Simulation summary

We ran DFT-HSE06 on ZnMnIn2F6 (Fm-3m, cubic) (+2% biaxial strain in the (110) plane, other dimensions held) and found that its net magnetic moment μ is 0.50 μB/atom.